PBE+U predicts that CaTmMn2O6 in Pmc21 has an average volume per atom of 11.1 Å3/atom.
HSE06@PBE gives In2Ga6Te3Se5 in P3m1 (+2.4% shear strain between [1-100] and [0001]) a calculated smallest direct gap of 1.054 eV.